r2SCAN+SOC predicts that Y2CuZn4Ga3 (P-4m2) (-1% biaxial strain in the (100) plane) (remark: doubtful) has an electronic DOS in a window of about ±0.2 eV centered on the Fermi energy of 0.305 states/eV per atom.

HSE06 gives Mg6Rh2Pt (P-3m1, trigonal) an electronic DOS in a window of about ±0.2 eV centered on the Fermi energy of 0.180 states/eV per atom.